DFT results

At the r2SCAN meta-GGA level, dangling bond on a Si atom bonded to three Si, with added NH2, near the interface of Si2N2O on Si(001) (at a depth of 1.0 Å in the Si from interface 2) (remark: one site in one model; the passivant also bonds to other atoms; its depth differs with its charge; this method missed its lab check) shows a N-H bond length (charge state 0) of 1.016 Å, a harmonic N-H stretch wavenumber (charge state 0) of 3471 cm-1, an anharmonic N-H stretch wavenumber (charge state 0) of 3319 cm-1, a harmonic N-D stretch wavenumber (charge state 0) of 2536 cm-1 and an anharmonic N-D stretch wavenumber (charge state 0) of 2454 cm-1.